Simulation summary

HSE06 ΔSCF on r²SCAN+rVV10 geometries run on α-Al2O3 (0001) (hydroxylated, bridging OH: 15.3 nm⁻²), Al atom (bonded to Cl, and to O of the surface) of intact adsorbed AlCl, adsorbate coverage of 0.73 per nm² (remark: not checked against measurements; partly dissociated, with a bond stretched by over 18%) finished: core-level Al 2p3/2 binding-energy shift (relative to Al bonded to Cl in gaseous aluminium monochloride) = -4.39 eV